Computed values

copper dialuminide (I4/mcm, tetragonal), randomly distributed substitutional Cu on Al sites, 4% of Al sites, equivalent to 2.9 per 100 total lattice sites | DFT-PBEsol | typical Cu–Cu NN distance 2.39 Å | typical separation of Cu from its nearest Al neighbour 2.54 Å | typical Al–Al NN distance 2.70 Å